Simulation summary

* growth of solid Mo5Si3 from vapor-phase reactants (5 Mo(CO)6 + 9 SiH2Cl2 → Mo5Si3 + 6 SiHCl3↑ + 30 CO↑ + 6 H2↑): ωB97M(2) with measured sublimation enthalpies and rev-vdW-DF2's formation energy of the solid (remark: the same calculation in ωB97M-V missed its lab check) heat of reaction at 298 K (ΔH) 11.37 eV
* cubic yttrium oxide in No. 206, substitutional Ti impurity at the Y site, charge +2, spin 1/2, on the Y site with 6 O at a mean 2.28 Å, about C1 symmetry, nucleus: Ti with 5 O at 1.85 to 2.13 Å, part of the defect, 2.93 Å from the atom with the most spin: PBEsol on HSE06 geometries (remark: not checked against measurements) nuclear quadrupole coupling constant CQ of ⁴⁷Ti 16.3 MHz